Calculated properties

Within HSE06, Be4Si3P2Se3 (P-4m2) is found to have a HSE06 minimum same-k energy spacing from the lowest conduction band to the next near the conduction band minimum (up to 5 eV) of 0.56 eV. Within HSE06, Tl2BaTe2 (No. 166) is found to have a HSE06 minimum same-k energy spacing from the lowest conduction band to the next near the conduction band minimum (up to 5 eV) of 0.66 eV and an averaged effective mass of the heavier carrier type with the HSE06 hybrid functional of 0.41 mₑ. Within HSE06, ordered InI0.5Cl0.5 (No. 119) (carriers: electrons) is found to have a HSE06 minimum same-k energy spacing from the lowest conduction band to the next near the conduction band minimum (up to 5 eV) of 0.95 eV. CaICl (No. 12) was studied in HSE06, where its HSE06 minimum same-k energy spacing from the lowest conduction band to the next near the conduction band minimum (up to 5 eV) equals 0.01 eV and its HSE06 limited electron DOS mass equals 0.86 mₑ. GaSiTe (No. 166) was studied in HSE06, where its HSE06 minimum same-k energy spacing from the lowest conduction band to the next near the conduction band minimum (up to 5 eV) equals 0.12 eV and its HSE06 limited electron DOS mass equals 1.58 mₑ. Pb7Bi4Se13 (C2/m) was studied in HSE06, where its HSE06 minimum same-k energy spacing from the lowest conduction band to the next near the conduction band minimum (up to 5 eV) equals 0.16 eV. Within HSE06, ordered GeSe0.5S0.5 (No. 11) (carriers: electrons) is found to have a HSE06 minimum same-k energy spacing from the lowest conduction band to the next near the conduction band minimum (up to 5 eV) of 0.00 eV, an in-plane electron effective mass anisotropy m*_max/m*_min (HSE06) of 13.3 and a lowest intralayer electron effective mass me* with the HSE06 hybrid functional of 0.13 mₑ. Within HSE06, GaAl4As5 (R3m) is found to have a HSE06 minimum same-k energy spacing from the lowest conduction band to the next near the conduction band minimum (up to 5 eV) of 0.36 eV and a HSE06 limited electron DOS mass of 0.75 mₑ. Within HSE06, tolovkite (IrSbS) (P213) is found to have a HSE06 minimum same-k energy spacing from the lowest conduction band to the next near the conduction band minimum (up to 5 eV) of 0.04 eV and a HSE06 limited electron DOS mass of 2.22 mₑ. MoSe2 (No. 187) (carriers: electrons) was studied in HSE06, where its HSE06 minimum same-k energy spacing from the lowest conduction band to the next near the conduction band minimum (up to 5 eV) equals 0.72 eV. Within HSE06, SiTeS (No. 14) is found to have a HSE06 minimum same-k energy spacing from the lowest conduction band to the next near the conduction band minimum (up to 5 eV) of 0.00 eV and a HSE06 limited electron DOS mass of 1.90 mₑ. Within HSE06, SiC (No. 61) (carriers: both) is found to have a HSE06 minimum same-k energy spacing from the lowest conduction band to the next near the conduction band minimum (up to 5 eV) of 0.16 eV, a HSE06 hole effective mass along the lightest direction of 0.48 mₑ, a HSE06-calculated hole mass mh along the highest-mass direction of 1.40 mₑ, an assured DOS mass md* for holes from HSE06 of 0.91 mₑ, a HSE06 hole complexity factor of 1.1 and an assured valence-band Fermi surface complexity factor Nv*K* from HSE06 of 1.1. Within HSE06, Hf3As2Se9 (No. 157) (carriers: electrons) is found to have a HSE06 minimum same-k energy spacing from the lowest conduction band to the next near the conduction band minimum (up to 5 eV) of 0.34 eV and a HSE06 limited electron DOS mass of 1.19 mₑ. TaRhGe (No. 216) was studied in HSE06, where its HSE06 minimum same-k energy spacing from the lowest conduction band to the next near the conduction band minimum (up to 5 eV) equals 0.42 eV. CuAlSi2P4 (I-4) was studied in HSE06, where its HSE06 minimum same-k energy spacing from the lowest conduction band to the next near the conduction band minimum (up to 5 eV) equals 0.12 eV. Within HSE06, ordered Ga0.5Al0.5Ge0.5Si0.5As (No. 156) is found to have a HSE06 minimum same-k energy spacing from the lowest conduction band to the next near the conduction band minimum (up to 5 eV) of 0.40 eV and a HSE06 limited electron DOS mass of 1.36 mₑ.